Simulation summary

compound  functional  remark  thermochemical threshold energy at 0 K [eV]
O-loss channel forming CrCl⁻ in DEA to gaseous CrOCl  ωB97M-V//ωB97X-D3(BJ)  not checked against measurements; unsure, as CCSD(T) disagrees; a ground state's spin is unsure  3.60